Calculated properties

[transition-state theory on r²SCAN+rVV10 (no better than guessing on published processes)] bare copper(111) versus amorphous HfO2, OH coverage 6.7 nm⁻², initial uptake of HfI4 after the inhibitor acetylacetone (enol) (100 Pa; a layer with a one-molecule gap in each cell wherever it stays), P_prec = 10 Pa (remark: this method missed its lab check on sticking probabilities; first steps on ideal surfaces, not a film's selectivity; one patch of a glass that a learned potential made; the limits are for a further step that takes 1 s or no time; this approach missed its lab check on selectivity; uptake on Cu(111) may be too high; uptake on HfO2 is rough): lower limit of log10 of the uptake rate on Cu(111) over that on HfO2 (150 °C) = 0.0, upper limit of log10 of the uptake rate on Cu(111) over that on HfO2 (150 °C) = 3.4